{"formula": "Cd3HgZn3S7", "sg": "R3m", "xc": "DFT-PBEsol", "harmonic average of the effective mass of holes over crystal directions [mₑ]": 0.341}